clean (101) facet of anatase-phase TiO2, ordered monolayer of the carboxylic acid C7H6O2 (R-COOH → RCOO* + H*, R = phenyl, H* on a surface anion), surface density 5.17 molecules per nm², 2 in each cell by rev-vdW-DF2 (remark: protons moved, so the layer isn't quite the equation's product) => mean molecule–substrate bond count 1 per molecule, mean molecule–substrate oxygen–titanium bond distance 2.09 Å
bare Mo(110), ordered monolayer of the alkyne C8H6 (R-C≡CH → RCC* + ½ H2, R = phenyl), 3.58 molecules per nm², 1 per cell by rev-vdW-DF2 => mean molecule–substrate bond count 6 per molecule, mean molecule–substrate carbon–molybdenum bond distance 2.21 Å